First-principles data

The reaction O-H* + Mo(PhEt)2 → O-Mo(PhEt)(PhEt·H)* (Mo(PhEt)2 = bis(ethylbenzene)molybdenum) on a-WO3 with 4.1 OH/nm² (W native oxide model) (supercell area of 1.46 nm²) was studied in r2SCAN+rVV10 (remark: this method missed its lab check on barriers; a lower path may exist; a spin crossing wasn't calculated; an electron probably moves on adsorption; one patch of a glass that a learned potential made; the adsorbed molecule is an ion; the path was followed in a higher electronic state), where its activation barrier from the adsorbed state equals 1.13 eV.

Within optB88-vdW//r2SCAN+rVV10, the reaction HfCl4 → HfCl3* + Cl* at a full inhibitor layer of 1,3-diisopropylimidazol-2-ylidene (bound by IiPr → C9H15N2* + ½ H2; 1.9 per nm²) on clean Ru(0001) (supercell area of 1.57 nm²) (remark: not checked against measurements; an unconfirmed saddle; the inhibitors move aside, over an unknown barrier) is found to have an energy of the transition state with respect to the separated reactants of 0.97 eV, an activation barrier from the adsorbed state of 1.57 eV and an ETS(inhibited) − ETS(uninhibited), each at its best site of 3.21 eV.

Within optB88-vdW//r2SCAN+rVV10, the reaction MoO2Cl2 → MoO2Cl* + Cl* at a full inhibitor layer of 1,3-diisopropylimidazol-2-ylidene (bound by IiPr → C9H15N2* + ½ H2; 1.7 per nm²) on clean TiN(100) (supercell area of 1.78 nm²) (remark: not checked against measurements; from a constrained structure, not a true saddle; its electronic state is in doubt) is found to have an energy of the transition state with respect to the separated reactants of -2.92 eV, an activation barrier from the adsorbed state of 0.70 eV and an ETS(inhibited) − ETS(uninhibited), each at its best site of 0.56 eV.

The reaction Mo(NtBu)2(NMe2)2 → Mo(NtBu)2(NMe2)* + NMe2* (Mo(NtBu)2(NMe2)2 = bis(tert-butylimido)bis(dimethylamido)molybdenum) on clean Co(0001) (A = 1.47 nm², P = 10 Pa) was studied in transition-state theory on r2SCAN+rVV10 (remark: this method missed its lab check on sticking probabilities; from a constrained structure, not a true saddle; with estimated vibrations), where its log10 of the forward prefactor in s⁻¹ at 250 °C, with the adsorbed state as the initial state equals 12.1 and its log10(k/s⁻¹) from the adsorbed state at 250 °C equals 10.3.

The reaction O-H* + Ru(EtCp)2 → O-Ru(EtCp)* + EtCpH (Ru(EtCp)2 = bis(ethylcyclopentadienyl)ruthenium) at a full inhibitor layer of aniline (bound by aniline + OH* → C6H6N* + H2O; 2.7 per nm²), less one molecule per cell, on amorphous MoO3 with 4.1 OH per nm² (a model of molybdenum's native oxide) (1.46 nm² cell) was studied in r2SCAN+rVV10 (remark: an unconfirmed saddle; one patch of a glass that a learned potential made), where its reacting H–C bond distance at the saddle point equals 2.28 Å, its reacting Ru–O bond distance at the saddle point equals 3.20 Å, its reacting O–H bond distance at the saddle point equals 1.46 Å, its shortest of the 5 reacting Ru–C distances at the transition state equals 2.19 Å and its longest of the 5 reacting Ru–C distances at the transition state equals 2.22 Å.

The reaction Mo(cht)(CO)2* + H2 → MoH(CO)2(cht·H)* (with further changes of bonds) on amorphous Ta2O5 with an OH density of 4.7 nm⁻², functionalized through Mo(cht)(CO)3 → Mo(cht)(CO)2* + CO, cht = cycloheptatriene (A = 1.27 nm², P = 10 Pa) was studied in transition-state theory on HSE06-D3(BJ)//r2SCAN+rVV10 (remark: not checked against measurements; a higher saddle may lie on the way; one patch of a glass that a learned potential made; other bonds change too; the product can fall back, so it assumes a further step that takes 1 s; the slab has a lower form), where its log10 of the site-normalized net reaction rate in s⁻¹ at 150 °C, with competing channels neglected equals -15.4, its log10 of the site-normalized net reaction rate in s⁻¹ at 250 °C, with competing channels neglected equals -14.6, its log10 of the site-normalized net reaction rate in s⁻¹ at 350 °C, with competing channels neglected equals -14.0 and its log10 of the site-normalized net reaction rate in s⁻¹ at 450 °C, with competing channels neglected equals -13.6.

The reaction Ru(PhEt)(Et-chd) → Ru(PhEt)* + Et-chd (Ru(PhEt)(Et-chd) = (1-ethyl-1,4-cyclohexadiene)(ethylbenzene)ruthenium) on adsorbate-free amorphous Al2O3 (A = 1.11 nm², P = 10 Pa) was studied in transition-state theory on optB88-vdW//r2SCAN+rVV10 (remark: r2SCAN+rVV10 missed its lab check on sticking probabilities; a higher saddle may lie on the way; a lower path may exist; crowded by its periodic images; one patch of a glass that a learned potential made; the saddle may be that of another motion), where its log10(k_rev/s⁻¹) at 250 °C equals 6.1 and its log10 of the fraction of impinging molecules that react at 250 °C equals -1.9.

Within r2SCAN+rVV10, bis(cyclopentadienyl)ruthenium adsorbed on β-Si3N4(0001) with a mixed termination of Si-H at 6.0 nm⁻² and NH at 6.0 nm⁻² (supercell area of 1.50 nm²) (remark: not checked against measurements) is found to have a non-dissociative adsorption energy (negative if bound) of -0.63 eV.

The reaction [C4H10O3P]H* + Hf(NMe2)4 → [C4H10O3P]Hf(NMe2)3* + HNMe2 (Hf(NMe2)4 = tetrakis(dimethylamido)hafnium) at a full inhibitor layer of butylphosphonic acid (bound by BuPO3H2 + OH* → PC4H10O3* + H2O; 4.5 per nm²), less one molecule per cell, on hydroxylated ZrO2(-111) in the monoclinic phase, with 4.5 bridging OH/nm² (A = 1.33 nm², P = 10 Pa) was studied in transition-state theory on optB88-vdW//r2SCAN+rVV10 (remark: not checked against measurements; a chelated product may be lower; the reference layer relaxed to a lower form; the top may be a constrained point on the way into the layer; with estimated vibrations), where its log10 of the site-normalized net reaction rate in s⁻¹ at 150 °C, with competing channels neglected equals 4.1, its log10 of the site-normalized net reaction rate in s⁻¹ at 250 °C, with competing channels neglected equals 4.0 and its log10 of the site-normalized net reaction rate in s⁻¹ at 350 °C, with competing channels neglected equals 3.4.

Within optB88-vdW//r2SCAN+rVV10, Mo(CO)6 adsorbed on bare Ta(110) (1.23 nm² cell) (remark: not checked against measurements; a bond of the adsorbed molecule is much longer than in the gas) is found to have a non-dissociative adsorption energy (negative if bound) of -7.08 eV.

Within transition-state theory on optB88-vdW//r2SCAN+rVV10, the reaction [C6H5N]H* + Hf(NMe2)4 → [C6H5N]Hf(NMe2)3* + HNMe2 (Hf(NMe2)4 = tetrakis(dimethylamido)hafnium) at a full inhibitor layer of aniline (bound by aniline → C6H6N* + ½ H2; 2.7 per nm²) on bare W(110) (1.48 nm² cell, gas at 10 Pa) (remark: not checked against measurements; with estimated vibrations) is found to have an Arrhenius activation energy of the reaction from the adsorbed state at 250 °C of 0.91 eV, a log10(k/s⁻¹) from the adsorbed state at 250 °C of -0.2, a log10(k_rev/s⁻¹) at 250 °C of 3.7 and a log10 of the fraction of impinging molecules that react at 250 °C of -9.7.

The reaction O-H* + HfCp(NMe2)3 → O-Hf(C5H5)(NMe2)2* + HNMe2 (HfCp(NMe2)3 = (cyclopentadienyl)tris(dimethylamido)hafnium) on hydroxyl-covered hexagonal La2O3(0001) (OH coverage 10.0 nm⁻²) (A = 1.20 nm², P = 10 Pa) was studied in transition-state theory on rev-vdW-DF2//r2SCAN+rVV10 (remark: this method missed its lab check on sticking probabilities; includes a rearrangement of the surface; the slab has a lower form; the surface has many forms, and lower ones may exist), where its log10 of the site-normalized net reaction rate in s⁻¹ at 150 °C, with competing channels neglected equals 3.4, its log10 of the site-normalized net reaction rate in s⁻¹ at 250 °C, with competing channels neglected equals 1.7, its log10 of the site-normalized net reaction rate in s⁻¹ at 350 °C, with competing channels neglected equals 0.6 and its log10 of the site-normalized net reaction rate in s⁻¹ at 450 °C, with competing channels neglected equals -0.3.

Within ωB97M-V//r2SCAN+rVV10, the reaction O-H* + Y(MeCp)3 → O-Y(MeCp)2* + MeCpH (Y(MeCp)3 = tris(methylcyclopentadienyl)yttrium) on amorphous HfO2 with 6.7×10¹⁴ OH/cm² (supercell area of 1.19 nm²) (remark: not checked against measurements; one patch of a glass that a learned potential made) is found to have an overall energy change of reaction from isolated reactants to isolated products of -1.86 eV.

Within r2SCAN+rVV10, the reaction O-H* + MoCl5 → O-MoCl4* + HCl at a full inhibitor layer of (dimethylamino)dimethyl(octyl)silane (bound by SiMe2(nOct)(NMe2) + H* → SiC10H23* + C2H7N; 2.8 per nm²), less one molecule per cell, on amorphous SiO2 with 4.1×10¹⁴ OH/cm² (supercell area of 1.45 nm²) (remark: one patch of a glass that a learned potential made; the reference layer relaxed to a lower form; the slab has a lower form) is found to have a q_Bader of the reacting Mo atom at the transition state of 2.23 e and a q_Bader of the reacting Cl atom at the transition state of -0.55 e.

HfCl4 adsorbed on a full inhibitor layer of butanal (bound by butanal → C4H7O* + ½ H2; 5.4 per nm²), less one molecule per cell, on clean Pt(111) (supercell area of 1.67 nm²) was studied in optB88-vdW//r2SCAN+rVV10 (remark: not checked against measurements; the reference layer relaxed to a lower form), where its non-dissociative adsorption energy (negative if bound) equals -1.03 eV.

Within rev-vdW-DF2//r2SCAN+rVV10, HfCl4 adsorbed on a full inhibitor layer of isopropanol (bound by iPrOH → C3H7O* + ½ H2; 3.4 per nm²) on clean Cu(111) (supercell area of 1.48 nm²) (remark: not checked against measurements; the adsorbed precursor has a lower state, perhaps behind a barrier) is found to have a non-dissociative adsorption energy (negative if bound) of -0.36 eV.

Within r2SCAN+rVV10, tetrakis(dimethylamido)hafnium adsorbed on a full inhibitor layer of butanethiol (bound by BuSH → C4H9S* + H*; 4.4 per nm²), less one molecule per cell, on bare NiSi(010) surface, indexed in Pnma with b as the shortest axis (supercell area of 1.13 nm²) (remark: crowded by its periodic images; the reference layer relaxed to a lower form; the slab has a lower form) is found to have a shortest distance from the molecule's Hf to an inhibitor's H of 3.09 Å, a vertical position of the precursor's Hf atom relative to the topmost non-hydrogen atom of the unperturbed layer, positive above of 3.4 Å and a q_Bader of the adsorbed molecule of 0.02 e.

The reaction HfCp(NMe2)3 → Hf(C5H5)(NMe2)2* + NMe2* (HfCp(NMe2)3 = (cyclopentadienyl)tris(dimethylamido)hafnium) on hydroxylated wurtzite ZnO(0001), with 5.6 bridging OH per nm² (1.08 nm² cell) was studied in rev-vdW-DF2//r2SCAN+rVV10 (remark: not checked against measurements; the polar slab has an unscreened field), where its reaction energy from the separated reactants to the adsorbed products, with the surface annealed equals -1.97 eV.

The reaction MoF6 → MoF6* (between the inhibitors) at a full inhibitor layer of trimethoxy(propyl)silane (bound by Si(nPr)(OMe)3 → SiC5H13O2* + CH2O* + ½ H2; 2.0 per nm²) on bare Mo(110) (1.54 nm² cell) was studied in rev-vdW-DF2//r2SCAN+rVV10 (remark: not checked against measurements; the adsorbed precursor is ionized, so this holds only at about one per cell; the top may be a constrained point on the way into the layer), where its activation barrier from the adsorbed state equals 0.32 eV.

Within transition-state theory on r2SCAN+rVV10, the reaction O-H* + RuCpEt(CO)2 → O-Ru(C5H5)(CO)2* + C2H6 (RuCpEt(CO)2 = dicarbonyl(cyclopentadienyl)(ethyl)ruthenium) on wurtzite CoO(0001) with 5.7 bridging OH per nm² (a model of native cobalt oxide) (A = 1.40 nm², P = 10 Pa) (remark: this method missed its lab check on sticking probabilities; with estimated vibrations) is found to have a log10 of the site-normalized net reaction rate in s⁻¹ at 150 °C, with competing channels neglected of -11.1, a log10 of the site-normalized net reaction rate in s⁻¹ at 250 °C, with competing channels neglected of -9.4, a log10 of the site-normalized net reaction rate in s⁻¹ at 350 °C, with competing channels neglected of -8.2 and a log10 of the site-normalized net reaction rate in s⁻¹ at 450 °C, with competing channels neglected of -7.3.

The reaction [C4H9O3P]H* + Ru(EtCp)2 → [C4H9O3P]Ru(EtCp)* + EtCpH (Ru(EtCp)2 = bis(ethylcyclopentadienyl)ruthenium) at a full inhibitor layer of butylphosphonic acid (bound by BuPO3H2 + H* → PC4H10O3* + H2; 5.1 per nm²), less one molecule per cell, on H-terminated Si(100)-(2×1), one H per surface dimer atom (A = 1.18 nm², P = 10 Pa) was studied in transition-state theory on r2SCAN+rVV10 (remark: not checked against measurements; with estimated vibrations), where its log₁₀ of the Arrhenius prefactor for desorption of the gaseous reaction product, in s⁻¹, at 250 °C equals 20.5 and its log10(k_des/s⁻¹) of the gaseous product at 250 °C equals 10.5.

MoCl5 adsorbed on Si0.5Ge0.5(100), with OH on each dimer's Si and H on its Ge, on alternate sides of the row (1.22 nm² cell) was studied in transition-state theory on r2SCAN+rVV10 (remark: not checked against measurements; one random arrangement of the alloy), where its Arrhenius activation energy of molecular desorption at 250 °C equals 1.56 eV, its log10 A (s⁻¹), molecular desorption, 250 °C equals 17.3, its lg(k_des/s⁻¹), molecular desorption, T = 150 °C equals -1.3, its lg(k_des/s⁻¹), molecular desorption, T = 250 °C equals 2.3, its lg(k_des/s⁻¹), molecular desorption, T = 350 °C equals 4.7 and its lg(k_des/s⁻¹), molecular desorption, T = 450 °C equals 6.4.

The reaction O-H* + Hf(NEtMe)4 → O-Hf(NEtMe)3* + HNEtMe (Hf(NEtMe)4 = tetrakis(ethylmethylamido)hafnium) on amorphous InGaZnO4 with 6.9×10¹⁴ OH/cm² (supercell area of 2.33 nm²) was studied in r2SCAN+rVV10 (remark: not checked against measurements; one patch of a glass that a learned potential made; other bonds change too; the slab has a lower form), where its ΔEr for forming the adsorbed products from the non-interacting reactants equals -3.31 eV, its overall energy change of reaction from isolated reactants to isolated products equals -2.23 eV and its desorption energy of the gaseous by-product equals 1.08 eV.

H2 adsorbed on a full inhibitor layer of acetic acid (bound by AcOH → C2H3O2* + H*; 3.2 per nm²) on clean C54-TiSi2(001) surface (supercell area of 1.57 nm²) was studied in RPBE//r2SCAN+rVV10 (remark: r2SCAN+rVV10 missed its lab check on layers' densities and losses; the slab has a lower form), where its non-dissociative adsorption energy (negative if bound) equals 0.03 eV.